DFT results

ωB97M-V//ωB97X-D3(BJ) gives the gas-phase dissociative ionization e⁻ + dmamp → CH2NMe2⁺ + Me2CO + 2 e⁻ (parent molecule: 1-dimethylamino-2-methyl-2-propoxyl radical) (remark: not checked against measurements) a thermochemical threshold energy at 0 K of 5.22 eV.